First-principles data

G0W0 with spin-orbit coupling predicts that Cs2P3 (Fmmm) has a computed band gap of 2.0 eV.
HSE06 hybrid DFT predicts that (NH3OH)2C4O4N10·H2O (P-1) has a computed band gap of 2.5 eV.
HSE06 hybrid DFT gives Pb16CuZr12Ti3O48 (P1) a computed band gap of 0.0 eV.
HSE06 hybrid DFT gives Gd3CuO6 (Cmc2_1) a computed band gap of 1.9 eV.
HSE06 hybrid DFT predicts that ThSnN (P4/nmm) has a computed band gap of 0.0 eV.
DFT-LDA gives Nb5Te4 (I4/m) a computed band gap of 0.0 eV.
r²SCANh predicts that YIn8Ga16Al7O48 (C2) has a computed band gap of 3.6 eV.
HSE06 hybrid DFT gives BeCdSi2As4 (I-42m) a computed band gap of 0.8 eV.
HSE06 hybrid DFT predicts that SrLa2Al2O7 (Cmcm) has a computed band gap of 4.7 eV.
r2SCAN meta-GGA predicts that Cs3Ca2Br7 (I4/mmm) has a computed band gap of 5.1 eV.
HSE06 hybrid DFT predicts that Na2Cd3Cl8 (R-3m) has a computed band gap of 5.1 eV.
HSE06 hybrid DFT predicts that CaCd2Se2S (Cmc2_1) has a computed band gap of 2.6 eV.
HSE06 hybrid DFT predicts that Cu2MgSnSe4 (I-42m) has a computed band gap of 1.0 eV.
DD-r²SCANH with spin-orbit coupling gives TlCu11Nb4Te16 (I-42m) a computed band gap of 1.2 eV.
HSE06 hybrid DFT predicts that In4GeAs2S (I-4) has a computed band gap of 0.5 eV.
DD-r²SCANH with spin-orbit coupling predicts that LiCd2GaTe4 (I-4) has a computed band gap of 1.9 eV.